| formula | space group | case | method | remark | computed surface band gap [eV] |
|---|---|---|---|---|---|
| CuGaW2O8 (copper gallium tungsten oxide) | #15 | - | a search for surface states (r2SCAN) | - | 1.05 |
| MgBe3Se4 (magnesium beryllium selenide) | #38 | face: (1 0 0) | a search for surface states (r2SCAN+rVV10) | - | 2.84 |
| Ga3AsTe3 | R3m | - | a search for surface states (r2SCAN+rVV10) | - | 1.09 |
| Al2Se3 (aluminum selenide) | #9 | face: (0 1 0) | a search for surface states (r2SCAN) | - | 2.27 |
| CdBeTe2 (cadmium beryllium telluride) | #29 | - | a search for surface states (r2SCAN+rVV10) | may differ on a face or cut of like energy | 2.26 |